[G0W0 from HSE06] VMgO3 (Pnma): spin-conserving E_g^dir (G0W0/HSE06) = 2.12 eV, splitting between majority- and minority-spin conduction band edges in HSE06-based G0W0 = 0.00 eV, G0W0 quasiparticle band gap with an HSE06 starting point = 1.96 eV, valence band edge spin splitting (HSE06+G0W0) = 0.00 eV
[G0W0 from HSE06] nickel metasilicate (NiSiO3) (C2/c): spin-conserving E_g^dir (G0W0/HSE06) = 6.69 eV, splitting between majority- and minority-spin conduction band edges in HSE06-based G0W0 = 0.00 eV, G0W0 quasiparticle band gap with an HSE06 starting point = 6.68 eV, valence band edge spin splitting (HSE06+G0W0) = 0.00 eV